| Compound | Symmetry | Case | Theory | Result |
|---|---|---|---|---|
| orthorhombic YTh3In2 | Fmm2, no. 42 | - | r2SCAN, quasi-harmonic to first order | r²SCAN orientation-averaged coefficient of linear thermal expansion at 300 K 11.8 ppm/°C; mean linear CTE (300–1000 K, r2SCAN) 12.3 ppm/°C; thermodynamic Gruneisen parameter γth at T = 300 K from the r2SCAN meta-GGA 1.57; αV BT (300 K, r²SCAN) 2.16 MPa/K |
| tetragonal LaTiN2 | P4/nmm, no. 129 | - | r2SCAN, harmonic | lowest zone-center optical phonon frequency from r2SCAN (imaginary modes shown as negative) 104 1/cm; r2SCAN maximum zone-center phonon frequency without the nonanalytic correction 655 1/cm; minimum r2SCAN phonon frequency at cell-doubling zone-boundary points (negative if imaginary) -21 1/cm; softest unstable phonon frequency calculated with the r2SCAN functional (negative, or 0 if there is none) -81 1/cm; highest phonon frequency calculated with r2SCAN 746 1/cm |
| BaB4O7 | Pmn21 | - | HSE06 | theoretical Eg^dir 9.10 eV |
| cubic Ag3TaTe4 | P-43m, no. 215 | temperature: 300 | Boltzmann equation in r2SCAN | directionally averaged lattice thermal conductivity κL at 300 K from the r2SCAN phonon BTE 2.31 W/m-K; κ_lat along the lowest-conductivity axis (T = 300 K, BTE, r²SCAN) 2.31 W/m-K; max/min LTC anisotropy at 300 K (DFT-r2SCAN + BTE) 1.00; mean relative phonon linewidth at 300 K (r2SCAN) 2.9 %; relative coherence contribution to the lattice thermal conductivity at 300 K (BTE, r2SCAN) 2.30 % |
| orthorhombic MgAl2S4 | Cmcm, no. 63 | - | r2SCAN, Reuss's bound at 300 K | bulk modulus (Reuss bound) at 300 K calculated with r²SCAN 28.9 GPa |
| monoclinic ordered Cd2In0.5Ga0.5AsS2 | Cm, no. 8 | - | r2SCAN+rVV10 | B0 63 GPa |
| trigonal La4OsCI2 | P-3m1, no. 164 | - | r2SCAN | B0 50 GPa |
| monoclinic BaSnO2 | Cc, no. 9 | - | HSE06 | p-type Fermi surface complexity factor calculated with the HSE06 hybrid functional 2.0; HSE06 hole effective mass along the lightest direction 0.46 m0; largest eigenvalue of the HSE06 hole effective mass tensor 1.63 m0; minimum vertical separation between the two highest valence bands near the VBM (HSE06) 2.07 eV; assured valence-band Fermi surface complexity factor Nv*K* from HSE06 2.0; assured hole density-of-states effective mass (HSE06) 1.07 m0 |
| rhombohedral Ti4Ag9C3 | R-3m, no. 166 | (0001) surface | r2SCAN | surface energy per unit area 0.90 J/m² |
| Te2Se | C2 | temperature: 900, bands: hse06, carriers: electrons, doping: 19 | perturbation theory (r2SCAN) | high-frequency dielectric constant ε∞ used in the AMSET calculation 22.1 |
| monoclinic WO3 | C2, no. 5 | temperature: 300 | Boltzmann equation in r2SCAN | directionally averaged lattice thermal conductivity κL at 300 K from the r2SCAN phonon BTE 3.23 W/m-K; κ_lat along the lowest-conductivity axis (T = 300 K, BTE, r²SCAN) 1.47 W/m-K; max/min LTC anisotropy at 300 K (DFT-r2SCAN + BTE) 4.50; mean fractional phonon linewidth at T = 300 K from r²SCAN Boltzmann transport calculations 2.57 %; relative coherence contribution to the lattice thermal conductivity at 300 K (BTE, r2SCAN) 25.08 % |
| orthorhombic Ba4Ru3O15 | Cmc21, no. 36 | - | r2SCAN | formation energy -1.72 eV atom⁻¹ |
| trigonal Mg6SnO3 | P-3m1, no. 164 | - | r2SCAN | rigidity modulus 43 GPa; Young's modulus 109 GPa |
| rhombohedral PbBi3 | R-3m, no. 166 | - | r2SCAN+D4 | cell volume per atom 34.1 Å^3/atom |
| double perovskite Cs2NaYF6 | - | - | evGW0 from r2SCAN | lowest direct quasiparticle bandgap at the evGW₀ level 11.94 eV |
| cubic Cu6TiWTe8 | F-43m, no. 216 | - | HSE06 | formation energy -0.34 eV atom⁻¹ |